* amorphous In-Ga-Zn-O (In:Ga:Zn = 1:3:2), Ga atom (bonded to 4 O at 1.84 to 1.88 Å), defect-free, quenched sample 6: HSE06 on r2SCAN geometries (remark: such values missed their lab check; a learned potential made the glass) quadrupole interaction constant C_Q of the ⁷¹Ga nucleus -11.0 MHz
* outward B diffusion at Nb(110), 1.6 B atoms/nm², from its most stable site 2.15 to 4.3 Å deep to that up to 2.15 Å deep: RPBE on rescaled rev-vdW-DF2 geometries (remark: not checked against measurements) overall activation barrier Ea (not ZPE-corrected) 1.14 eV
* In-As bond oxidation in an aqueous medium with Cl₂ as the oxidizing agent (InAs represented by an In(OH)₂(H₂O)-AsH₂ cluster), 3 further explicit waters, etchant at 1 mol/L, multistep oxidation: ωB97M-V/SMD//B3LYP-D4 (remark: this method missed its lab check; another path, with a much lower barrier, may be taken instead; rough, as its top isn't a saddle; the metal has fewer neighbors than in many solids, so may react far more easily than its film; the metal may hold too few waters; ωB97M-V's barriers on metals are below measured ones) ΔG‡ component at 25 °C from the electronic energy in vacuum 54.5 kJ/mol, implicit solvation term in ΔG‡ (25 °C) -50.8 kJ/mol, ZPE correction to the activation free energy at 25 °C 1.2 kJ/mol, thermal enthalpy contribution to the Gibbs free energy of activation at 25 °C -1.2 kJ/mol, contribution of the entropy of activation to ΔG‡ at 25 °C (−TΔS‡) 2.3 kJ/mol
* glassy AlF₃, reaction Al(TMEDA)* + 3 F* → Al vacancy + AlF3(TMEDA)(g) (TMEDA = tetramethylethylenediamine) at a top Al atom (originally bonded to 5 F), 1.39 nm² cell: ωB97M-V//r2SCAN+rVV10 (remark: not checked against measurements; a state may be metastable; one site of one small amorphous model) etch product desorption energy 4.12 eV
* elementary step N₂H₄* → NH₂NH* + H* on C₂H₅-covered Ru(101̄5) with 5.9 preadsorbed C₂H₅ per nm², 1.35 nm² cell: harmonic transition-state theory on r2SCAN+rVV10//rev-vdW-DF2 (remark: the same calculation in rev-vdW-DF2 missed its lab check on clean surfaces' barriers; the layer has a lower arrangement that the search missed; the barrier may be too high, as the path starts above the reactants' lowest state; the search may have missed a lower arrangement of the layer) log10(kf/s⁻¹) at 200 °C 6.4, log10(kf/s⁻¹) at 300 °C 7.4, log10(kf/s⁻¹) at 400 °C 8.2
* (001)Ge/Al₂O₃ structure, Ge atom (bonded to 1 N at 1.92 Å and 3 Ge at 2.47 to 2.58 Å; bonded to the added N; 1.8 Å into the Ge from the interface) at a Ge dangling bond (backed by three Ge) with N in place of the Ge (charge -1; spin moment 1 μB; 1.2 Å into the Ge from the interface) in a stack: r2SCAN ΔSCF on HSE06 geometries (remark: atoms' shifts narrowly missed their lab check; one small model of the interface; the mean of any spin-split line) Ge 2p CLS vs. the average BE inside defect-free Ge -0.10 eV
* Ti(OH)₂Br₂ + H₂O → Ti(OH)₃Br + HBr (gas-phase protonolysis): transition-state theory with Eckart tunneling on ωB97M-V//ωB97X-D3(BJ) (remark: this method missed its lab check on rates) log10(k∞/k_coll) at 100 °C -7.7, log10(k∞/k_coll) at 200 °C -7.0, log10(k∞/k_coll) at 300 °C -6.6, log10(k∞/k_coll) at 400 °C -6.2
* cubic Y₂O₃, Al_Y defect, charge +2, C2 symmetry: PBEsol at r2SCAN's lattice average Al–O bond length over 4 bonds to the defect Al 1.859 Å